Within PBEsol, ordered Hf0.5Zr0.5N in P4/mmm, tetragonal (+2% biaxial strain parallel to (001)) is found to have an average DOS within approximately ±0.2 eV of the Fermi level of 0.311 states/eV per atom, an average band velocity magnitude at E_F of 10.21 10⁵ m/s, a total energy per atom referenced to zero strain of 19.00 meV atom⁻¹ and a mean in-plane normal stress in the tension-positive convention of 12.18 GPa.

Within PBEsol, PtNi5Si3 in Amm2 (+2.4% biaxial strain in the (001) plane, other dimensions held) is found to have an average DOS within approximately ±0.2 eV of the Fermi level of 0.280 states/eV per atom, a total energy per atom referenced to zero strain of 17.30 meV atom⁻¹ and a mean in-plane normal stress in the tension-positive convention of 9.605 GPa.

Within vdW-DF-C09, ClGa2Sb in P-6m2, hexagonal is found to have an average DOS within approximately ±0.2 eV of the Fermi level of 0.254 states/eV per atom.

O6RuSr2Zr in P4/mmm, tetragonal was studied in rSCAN (remark: not the ground state), where its average DOS within approximately ±0.2 eV of the Fermi level equals 0.200 states/eV per atom, its spin polarisation near the Fermi level equals -90.10 % and its largest on-site spin moment equals 1.470 μB.

Within r²SCAN, CsCl-type PbSe (remark: doubtful) is found to have an average DOS within approximately ±0.2 eV of the Fermi level of 0.271 states/eV per atom.

Within RPBE, NbSi4Ti3 in Pmmm, orthorhombic is found to have an average DOS within approximately ±0.2 eV of the Fermi level of 0.578 states/eV per atom.

Within PBEsol, B2 AlNi (uniaxial [001] strain of +3.6%, laterally clamped) is found to have an average DOS within approximately ±0.2 eV of the Fermi level of 0.424 states/eV per atom, an average band velocity magnitude at E_F of 6.908 10⁵ m/s, a total energy per atom referenced to zero strain of 10.35 meV atom⁻¹ and a uniaxial tensile stress (negative in compression) of 7.393 GPa.

L12 Au3Li was studied in LDA (remark: doubtful), where its average DOS within approximately ±0.2 eV of the Fermi level equals 0.238 states/eV per atom.

Within PBE, Cd2CrFePt2 in R3m, rhombohedral (remark: not the ground state) is found to have an average DOS within approximately ±0.2 eV of the Fermi level of 0.789 states/eV per atom, a spin polarisation near the Fermi level of -10.61 % and a largest on-site spin moment of 3.416 μB.

F6LiPt in R-3, rhombohedral (-0.5% uniaxial strain parallel to [0001]) was studied in PBE, where its average DOS within approximately ±0.2 eV of the Fermi level equals 1.008 states/eV per atom, its total energy per atom referenced to zero strain equals 0.024 meV atom⁻¹ and its uniaxial tensile stress (negative in compression) equals -0.186 GPa.

Within BLYP, RhRu3 in Pmm2, orthorhombic is found to have an average DOS within approximately ±0.2 eV of the Fermi level of 1.035 states/eV per atom and an average band velocity magnitude at E_F of 4.539 10⁵ m/s.

Co3Cu3Ni4 in P4mm, tetragonal was studied in PBE, where its average DOS within approximately ±0.2 eV of the Fermi level equals 0.991 states/eV per atom, its spin polarisation near the Fermi level equals -55.67 % and its largest on-site spin moment equals 1.704 μB.

CuAl3 in I4/mmm was studied in PBE, where its average DOS within approximately ±0.2 eV of the Fermi level equals 0.340 states/eV per atom, its average band velocity magnitude at E_F equals 12.78 10⁵ m/s, its orientationally averaged unscreened plasma frequency equals 10.36 eV, its intraband plasma energy for polarisation parallel to the basal plane equals 10.55 eV, its unscreened plasma frequency along c equals 9.956 eV and its bulk resistivity × MFP, directional mean equals 6.296 10⁻¹⁶ Ω m².

Within PBE, Cs2PtAuF6 in Fm-3m is found to have an average DOS within approximately ±0.2 eV of the Fermi level of 0.182 states/eV per atom.

Ba2CuS3 in P-6, hexagonal was studied in PW91, where its average DOS within approximately ±0.2 eV of the Fermi level equals 0.678 states/eV per atom, its spin polarisation near the Fermi level equals -35.62 % and its largest on-site spin moment equals 0.305 μB.

Within PBEsol, BCoPt in Ima2, orthorhombic is found to have an average DOS within approximately ±0.2 eV of the Fermi level of 0.892 states/eV per atom.

rock-salt SSc in Fm-3m, cubic was studied in PBE, where its average DOS within approximately ±0.2 eV of the Fermi level equals 0.546 states/eV per atom, its average band velocity magnitude at E_F equals 7.119 10⁵ m/s, its arithmetic mean of the Voigt and Reuss shear moduli equals 53.52 GPa, its Hill Young's modulus E_H equals 136.2 GPa, its elastic constant C11 equals 237.1 GPa and its elastic constant C12 equals 31.23 GPa.

As5Ta3 in Pmmm, orthorhombic was studied in r²SCAN, where its average DOS within approximately ±0.2 eV of the Fermi level equals 0.510 states/eV per atom.

Within PBE+D3(BJ), ordered SnS0.5SeTe0.5 in P3m1, trigonal is found to have an average DOS within approximately ±0.2 eV of the Fermi level of 0.458 states/eV per atom.

SnTe4V in P2/m, monoclinic was studied in rVV10 (remark: not the ground state), where its average DOS within approximately ±0.2 eV of the Fermi level equals 0.791 states/eV per atom, its spin polarisation near the Fermi level equals 30.03 % and its largest on-site spin moment equals 1.117 μB.

Within LAK, Mo3W4 in Fmmm, orthorhombic (+1% biaxial strain parallel to (001)) is found to have an average DOS within approximately ±0.2 eV of the Fermi level of 0.433 states/eV per atom, a total energy per atom referenced to zero strain of 4.448 meV atom⁻¹ and a mean in-plane normal stress in the tension-positive convention of 4.627 GPa.

Within r²SCAN, Bi2InTl in P4/mmm, tetragonal is found to have an average DOS within approximately ±0.2 eV of the Fermi level of 0.548 states/eV per atom.

L12 NbZn3 was studied in PBEsol, where its average DOS within approximately ±0.2 eV of the Fermi level equals 0.340 states/eV per atom, its average band velocity magnitude at E_F equals 5.580 10⁵ m/s, its arithmetic mean of the Voigt and Reuss shear moduli equals 81.30 GPa, its Hill Young's modulus E_H equals 204.4 GPa, its elastic constant C11 equals 218.7 GPa and its elastic constant C12 equals 101.0 GPa.

Within optB88-vdW, NiPtTe2 in R3m, rhombohedral (+0.75% biaxial strain parallel to (0001)) is found to have an average DOS within approximately ±0.2 eV of the Fermi level of 0.550 states/eV per atom, an average band velocity magnitude at E_F of 6.397 10⁵ m/s, a total energy per atom referenced to zero strain of 1.101 meV atom⁻¹ and a mean in-plane normal stress in the tension-positive convention of 1.080 GPa.

Within SCAN, IrRu in P-6m2, hexagonal (+0.5% biaxial strain parallel to (10-10)) is found to have an average DOS within approximately ±0.2 eV of the Fermi level of 0.808 states/eV per atom and an average band velocity magnitude at E_F of 5.924 10⁵ m/s.

Ag3Al5 in Amm2, orthorhombic (+0.75% uniaxial strain parallel to [001]) was studied in PBEsol, where its average DOS within approximately ±0.2 eV of the Fermi level equals 0.342 states/eV per atom and its uniaxial tensile stress (negative in compression) equals 0.525 GPa.

C11b CuHf2 (-1.6% biaxial strain parallel to (001)) was studied in PBEsol, where its average DOS within approximately ±0.2 eV of the Fermi level equals 0.507 states/eV per atom, its average band velocity magnitude at E_F equals 4.226 10⁵ m/s, its total energy per atom referenced to zero strain equals 5.207 meV atom⁻¹ and its mean in-plane normal stress in the tension-positive convention equals -2.967 GPa.

Within SCAN, BP2Sc in C2/m, monoclinic (keeping the AlBP2 lattice) is found to have an average DOS within approximately ±0.2 eV of the Fermi level of 0.296 states/eV per atom.

AgLiSe in P4/mmm (on the lattice of InLiSe) was studied in WC, where its average DOS within approximately ±0.2 eV of the Fermi level equals 0.357 states/eV per atom and its average band velocity magnitude at E_F equals 5.063 10⁵ m/s.

Within PBEsol+SOC, C15 Pd2Sr is found to have an average DOS within approximately ±0.2 eV of the Fermi level of 0.484 states/eV per atom.

Ge5PtW2 in P4/mmm, tetragonal was studied in PW91, where its average DOS within approximately ±0.2 eV of the Fermi level equals 0.762 states/eV per atom.

Ni3Sn4 in C2/m was studied in WC, where its average DOS within approximately ±0.2 eV of the Fermi level equals 0.443 states/eV per atom.